Calculated properties

Calculations on a Ga atom (neighbours O at 1.81, 1.83, 1.86 and 1.87 Å; nearest metal Ga at 3.02 Å; 2.45 Å from the defect) at interstitial H (charge +1; as a hydroxyl; nearest metals Ga at 2.4 Å, Ga at 2.5 Å, Ga at 2.6 Å, Ga at 3.0 Å and Ga at 3.4 Å) in amorphous In-Ga oxide (In:Ga = 1:5) with HSE06 on r²SCAN geometries (remark: such values missed their lab check; a learned potential made the glass) yield a ⁷¹Ga NMR quadrupolar coupling parameter C_Q of 15.4 MHz and an EFG asymmetry parameter η of 0.80. With HSE06 on r²SCAN geometries, we obtain for a Ga atom (bonded to 5 O; 3.97 Å from the defect) at an O vacancy holding two H (charge +2; as one H on metal and a hydroxyl; the missing O was bonded to 2 Ga and 1 Zn; nearest metals Ga at 1.5 Å, Zn at 2.4 Å, Ga at 2.5 Å, Zn at 3.1 Å and Zn at 3.3 Å) in gallium zinc oxide (amorphous, 1 Ga per 1 Zn) (remark: such values missed their lab check; a learned potential made the glass) a ⁷¹Ga NMR quadrupolar coupling parameter C_Q of 22.6 MHz. Calculations on a Ga atom (bonded to 4 O at 1.82 to 1.87 Å) (the lower in coupling of 2 such) in gallium zinc oxide (amorphous, 5 Ga per 1 Zn) (defect-free, melt-quenched sample 7) with LAK on r²SCAN geometries (remark: such values missed their lab check; a learned potential made the glass) yield a ⁷¹Ga NMR quadrupolar coupling parameter C_Q of -10.8 MHz. Calculations on a Ga atom (bonded to 4 O at 1.84 to 1.89 Å) (the higher in coupling of 2 such) in amorphous Ga2O3 (defect-free, quenched sample 7) with r²SCAN with semicore states (remark: such values missed their lab check; a learned potential made the glass) yield a ⁷¹Ga NMR quadrupolar coupling parameter C_Q of 22.2 MHz. With r²SCAN, we obtain for a Ga atom (bonded to 5 O; to 6 O without the defect; 2.43 Å from the defect) at an O vacancy (charge +2; the missing O was bonded to 3 Ga; nearest metals Ga at 2.4 Å, Ga at 2.7 Å, Ga at 2.9 Å, Ga at 3.3 Å and Ga at 3.5 Å) in a-In–Ga–Zn–O with cation ratio In:Ga:Zn = 1:4:1 (remark: such values missed their lab check; a learned potential made the glass) a ⁷¹Ga NMR quadrupolar coupling parameter C_Q of 18.8 MHz and an EFG asymmetry parameter η of 0.36. With r²SCAN, we obtain for a Ga atom (bonded to 4 O; 3.51 Å from the defect) at an O vacancy with one H 2.3 Å away (charge -1; as H on metal; the missing O was bonded to 1 In and 3 Ga; the metals nearest to the vacant site are Ga at 1.6 Å, Ga at 1.7 Å, Ga at 2.3 Å, In at 2.7 Å and Ga at 3.3 Å) in indium gallium oxide (amorphous, 1 In per 2 Ga) (remark: such values missed their lab check; a learned potential made the glass; metals trap two of the electrons, and in HSE06 such forms are almost never as stable as charge +1) a ⁷¹Ga NMR quadrupolar coupling parameter C_Q of 26.1 MHz and an EFG asymmetry parameter η of 0.52. With HSE06 on r²SCAN geometries, we obtain for a Ga atom (bonded to 4 O; 3.87 Å from the defect) at interstitial H (charge +1; as a hydroxyl; nearest metals Ga at 2.4 Å, Zn at 2.5 Å, Zn at 2.6 Å, Ga at 2.8 Å and Ga at 3.1 Å) in gallium zinc oxide (amorphous, 2 Ga per 1 Zn) (remark: such values missed their lab check; a learned potential made the glass) a ⁷¹Ga NMR quadrupolar coupling parameter C_Q of 23.9 MHz. Calculations on a Ga atom (bonded to 4 O; 2.96 Å from the defect) at interstitial H (charge -1; as a hydroxyl; nearest metals In at 2.6 Å, Ga at 2.8 Å, In at 2.9 Å, Ga at 3.0 Å and In at 3.1 Å) in amorphous In-Ga-Zn oxide (In:Ga:Zn = 2:3:1) with r²SCAN (remark: such values missed their lab check; a learned potential made the glass; metals trap two of the electrons, and in HSE06 such forms are almost never as stable as charge +1; includes a lasting rearrangement of the glass) yield a ⁷¹Ga NMR quadrupolar coupling parameter C_Q of 19.5 MHz and an EFG asymmetry parameter η of 0.50.